When the (0001) surface of RhPt4Cu2 (R-3m) (slab: large) is calculated with learned potential, on a structure that it relaxed and DFT didn't, the OH adsorption energy from a machine learning potential (structure relaxed with that potential, not DFT) is 1.47 eV, the OOH adsorption energy from a machine learning potential (structure relaxed with that potential, not DFT) is 4.82 eV and the OH adsorption energy minus OOH adsorption energy from a machine learning potential on its own optimised structure without DFT reoptimisation is -3.35 eV.
We ran learned potential, on a structure that it relaxed and DFT didn't on the (0001) surface of NiSnO3 (R-3) (slab: large) and found that its OH adsorption energy from a machine learning potential (structure relaxed with that potential, not DFT) is 1.45 eV.